Simulation summary

Q: What does r2SCAN meta-GGA give for Mg3Ga8Al2Sn3P16 (Pmn21, orthorhombic)?
A: The density is 3.63 g/cc, the signed distance to the hull of all other phases (positive above) is 27 meV per atom and the cohesive energy of the solid is 3.58 eV atom⁻¹.

Task: estimate the r2SCAN meta-GGA result for Y2ZnGa2O7 (Pnnm, orthorhombic).
Answer: density 5.58 g/cc, signed distance to the hull of all other phases (positive above) 45 meV per atom and cohesive energy of the solid 5.69 eV atom⁻¹

Task: estimate the r2SCAN meta-GGA result for Ga3AlO6 (Cm, monoclinic).
Answer: density 5.42 g/cc, signed distance to the hull of all other phases (positive above) 5 meV per atom and cohesive energy of the solid 5.30 eV atom⁻¹

Task: estimate the r2SCAN+rVV10 result for SnGe4Si11 (F-43m, cubic).
Answer: density 3.49 g/cc, signed distance to the hull of all other phases (positive above) 52 meV per atom and cohesive energy of the solid 4.49 eV atom⁻¹

Task: estimate the r2SCAN meta-GGA result for MgZnBe2Te4 (Pc, monoclinic).
Answer: density 4.82 g/cc, signed distance to the hull of all other phases (positive above) 31 meV per atom and cohesive energy of the solid 3.09 eV atom⁻¹

Q: What does r2SCAN+rVV10 give for BaPb2S3 (Immm, orthorhombic)?
A: The density is 6.33 g/cc, the signed distance to the hull of all other phases (positive above) is 10 meV per atom and the cohesive energy of the solid is 4.20 eV atom⁻¹.

Q: What does r2SCAN+U give for BaAg23CdNi7F48 (P-1, triclinic)?
A: The density is 6.09 g/cc.

Task: estimate the r2SCAN meta-GGA result for ZnBeTe2 (I-42d).
Answer: density 5.37 g/cc, signed distance to the hull of all other phases (positive above) 7 meV per atom and cohesive energy of the solid 2.96 eV atom⁻¹

Q: What does DFT-LDA give for Ni5Zn8 (I-43m, cubic)?
A: The density is 8.95 g/cc, the signed distance to the hull of all other phases (positive above) is 41 meV per atom and the total DOS at the Fermi energy is 0.50 per eV per atom.

Q: What does r2SCAN meta-GGA give for RbMnZnAs2 (Pnma, orthorhombic)?
A: The density is 5.05 g/cc, the signed distance to the hull of all other phases (positive above) is 117 meV per atom, the cohesive energy of the solid is 2.67 eV atom⁻¹ and the total DOS at the Fermi energy is 0.32 per eV per atom.

Q: What does r2SCAN meta-GGA give for Ba2Ta2O7 (Cmcm, orthorhombic)?
A: The density is 7.63 g/cc, the signed distance to the hull of all other phases (positive above) is 14 meV per atom and the cohesive energy of the solid is 6.89 eV atom⁻¹.

Task: estimate the r2SCAN+rVV10 result for LaCo4Si3P9 (R3, rhombohedral).
Answer: density 5.12 g/cc, signed distance to the hull of all other phases (positive above) 15 meV per atom and cohesive energy of the solid 4.78 eV atom⁻¹

Task: estimate the r2SCAN meta-GGA result for LaCo2Al3 (Cmcm, orthorhombic).
Answer: density 5.50 g/cc, signed distance to the hull of all other phases (positive above) 56 meV per atom, cohesive energy of the solid 4.48 eV atom⁻¹ and total DOS at the Fermi energy 0.35 per eV per atom

Q: What does r2SCAN+U give for Fe5O8 (P21/c, monoclinic)?
A: The density is 5.15 g/cc.

Task: estimate the r2SCAN meta-GGA result for CsZr2Nb14V9Cr12Si6Te2 (P-6m2, hexagonal).
Answer: density 6.88 g/cc, signed distance to the hull of all other phases (positive above) 159 meV per atom, cohesive energy of the solid 4.99 eV atom⁻¹ and total DOS at the Fermi energy 0.55 per eV per atom

Task: estimate the r2SCAN meta-GGA result for Fe2CoRu (Fm-3m, cubic).
Answer: density 9.09 g/cc, signed distance to the hull of all other phases (positive above) 55 meV per atom, cohesive energy of the solid 5.15 eV atom⁻¹ and total DOS at the Fermi energy 0.14 per eV per atom

Q: What does r2SCAN meta-GGA give for Sr6AlZr2Ge2TaO18 (I4/m, tetragonal)?
A: The density is 6.11 g/cc, the signed distance to the hull of all other phases (positive above) is 8 meV per atom and the cohesive energy of the solid is 6.24 eV atom⁻¹.

Q: What does r2SCAN+rVV10 give for Y2BeC2 (I4/mmm, tetragonal)?
A: The density is 4.57 g/cc, the signed distance to the hull of all other phases (positive above) is 4 meV per atom, the cohesive energy of the solid is 6.01 eV atom⁻¹ and the total DOS at the Fermi energy is 0.17 per eV per atom.

Q: What does r2SCAN meta-GGA give for AgPtO3 (C2/m, monoclinic)?
A: The density is 7.88 g/cc, the cohesive energy of the solid is 3.73 eV atom⁻¹ and the total DOS at the Fermi energy is 0.076 per eV per atom.

Task: estimate the r2SCAN meta-GGA result for Mo36N19 (C2/m, monoclinic).
Answer: density 9.46 g/cc, signed distance to the hull of all other phases (positive above) 5 meV per atom, cohesive energy of the solid 5.71 eV atom⁻¹ and total DOS at the Fermi energy 0.63 per eV per atom

Task: estimate the r2SCAN+rVV10 result for CsTa8Te12 (P-1).
Answer: density 7.58 g/cc, signed distance to the hull of all other phases (positive above) 21 meV per atom, cohesive energy of the solid 5.11 eV atom⁻¹ and total DOS at the Fermi energy 0.29 per eV per atom

Task: estimate the r2SCAN+U result for HfV2O4(OH)2 (Pnma, orthorhombic).
Answer: density 5.60 g/cc

Q: What does r2SCAN meta-GGA give for RbCu (Fm-3m, cubic) (no spin)?
A: The density is 2.85 g/cc and the cohesive energy of the solid is 1.68 eV atom⁻¹.

Task: estimate the r2SCAN meta-GGA result for Ir32ZnAl31 (R3m).
Answer: density 13.56 g/cc, signed distance to the hull of all other phases (positive above) 63 meV per atom, cohesive energy of the solid 6.28 eV atom⁻¹ and total DOS at the Fermi energy 0.19 per eV per atom

Q: What does r2SCAN meta-GGA give for Zr35Te (P-6m2, hexagonal)?
A: The density is 6.55 g/cc, the signed distance to the hull of all other phases (positive above) is 44 meV per atom, the cohesive energy of the solid is 5.62 eV atom⁻¹ and the total DOS at the Fermi energy is 0.83 per eV per atom.

Q: What does r2SCAN meta-GGA give for MnFeGe (P-3m1, trigonal)?
A: The density is 7.73 g/cc, the signed distance to the hull of all other phases (positive above) is 97 meV per atom, the cohesive energy of the solid is 3.98 eV atom⁻¹ and the total DOS at the Fermi energy is 0.56 per eV per atom.

Q: What does r2SCAN-L give for HgPt4Te3 (Pm, monoclinic)?
A: The density is 11.88 g/cc and the total DOS at the Fermi energy is 0.49 per eV per atom.

Q: What does r2SCAN meta-GGA give for CaGaI3 (Pnma, orthorhombic)?
A: The density is 3.94 g/cc, the signed distance to the hull of all other phases (positive above) is 63 meV per atom and the cohesive energy of the solid is 2.96 eV atom⁻¹.

Task: estimate the r2SCAN meta-GGA result for Cu2MoO4 (I-4, tetragonal).
Answer: density 4.95 g/cc, signed distance to the hull of all other phases (positive above) 81 meV per atom and cohesive energy of the solid 4.87 eV atom⁻¹

Task: estimate the r2SCAN meta-GGA result for CrZr31O15N33 (P1, triclinic).
Answer: density 5.74 g/cc

Q: What does r2SCAN meta-GGA give for SrSiP2 (C2/c, monoclinic)?
A: The density is 3.20 g/cc, the signed distance to the hull of all other phases (positive above) is -11 meV per atom and the cohesive energy of the solid is 4.16 eV atom⁻¹.

Task: estimate the r2SCAN+rVV10 result for Na6SrBr8 (Fm-3m, cubic).
Answer: density 3.42 g/cc, signed distance to the hull of all other phases (positive above) 24 meV per atom and cohesive energy of the solid 3.27 eV atom⁻¹